When the band of the Si-O stretch of OH bonded to Si (2 modes per cell) at the reacting site before the step Hf-O-H* + GaMe3 → Hf-O-GaMe2* + CH4 (earlier: HfCl4 binds at O-H and loses Cl as HCl, then H2O replaces the grafted group's Cl with OH, releasing HCl (three times)) on OH-terminated α-cristobalite SiO2(101) with 4.9 single Si-OH groups per nm² (cell area 1.6 nm²) is calculated with r2SCAN+rVV10 (remark: such values missed their lab check in r2SCAN+rVV10), the ω_harm (intensity-weighted mean) is 949 cm^-1 and the harmonic frequency of the deuterated isotopologue (D replacing H) is 956 cm^-1.